First-principles data

With PBEsol on HSE06 geometries, we obtain for the antimony–vacancy complex (SbSi–VSi) in Si-I (charge 0, spin 1/2, about Cs symmetry, nucleus: Si with 4 Si at 2.36 Å, 3.83 Å from the atom with the most spin) (remark: the ground state is unsure; the isotropic part lacks core polarization) a ²⁹Si isotropic hyperfine coupling constant of -20.9 MHz and an axial spin-dipolar term b of the ²⁹Si A-tensor (A∥ = a_iso + 2b) of -4.38 MHz.
Calculations on an interstitial nitrogen atom (N_i) in 4H-SiC [#186] (4H polytype, charge 0, spin 1/2, about Cs symmetry, nucleus: Si with 4 C at 1.87 to 1.89 Å, 3.09 Å from the atom with the most spin) with DD-PBE0 on HSE06 geometries (remark: the isotropic part lacks core polarization) yield a ²⁹Si isotropic hyperfine coupling constant of -9.10 MHz and an axial spin-dipolar term b of the ²⁹Si A-tensor (A∥ = a_iso + 2b) of -0.68 MHz.